DFT results

We ran r2SCAN meta-GGA on substitutional In on the Bi site in Sc$_{4}$BiTe$_{3}$ (I4/mmm) (1 out of 4) and found that its electronic DOS in a window of about ±0.4 eV centered on the Fermi energy is 0.642 states/eV per atom.
We ran optB88-vdW on Sc$_{6}$PdSi$_{2}$ (P31m) (remark: doubtful: the cell's symmetry or starting geometry may have kept it from a lower structure) and found that its electronic DOS in a window of about ±0.4 eV centered on the Fermi energy is 1.345 states/eV per atom.
We ran MS-B86bl on substitutional Ag on the Pd site in BaSr$_{3}$Pd (Pm-3m) (25% Ag doping) and found that its electronic DOS in a window of about ±0.4 eV centered on the Fermi energy is 0.871 states/eV per atom.
We ran DFT (PBEsol) on Nb$_{4}$Ni$_{3}$Pt (Fmm2) and found that its electronic DOS in a window of about ±0.4 eV centered on the Fermi energy is 0.964 states/eV per atom.
When S substituting for Te in PtTe2 (P-3m1) (1 in 18) is calculated with HSE06 hybrid DFT, the electronic DOS in a window of about ±0.4 eV centered on the Fermi energy is 0.295 states/eV per atom.
We ran r2SCAN meta-GGA on a neutral native In interstitial in Y$_{4}$Ni$_{2}$InSn$_{4}$ (P-1) (33-atom simulation cell) and found that its electronic DOS in a window of about ±0.4 eV centered on the Fermi energy is 0.462 states/eV per atom.
When a neutral Y vacancy (14-fold site) in Y$_{5}$AgCu$_{2}$ (I4/mcm) (32-atom simulation cell) is calculated with DFT (PBEsol), the electronic DOS in a window of about ±0.4 eV centered on the Fermi energy is 1.189 states/eV per atom.
We ran DFT (PBEsol) on substitutional Li on the Pd site in Nb$_{2}$Pd (P4/nmm) (1 out of 8) and found that its electronic DOS in a window of about ±0.4 eV centered on the Fermi energy is 0.826 states/eV per atom.